| Compound | Functional | Remark | Thermochemical threshold energy at 0 K [eV] |
|---|---|---|---|
| reaction WCl₆(g) + e⁻ → WCl₅⁺(g) + Cl(g) + 2e⁻ | B2GP-PLYP-D3(BJ)//ωB97X-D3(BJ) | not checked against measurements | 10.71 |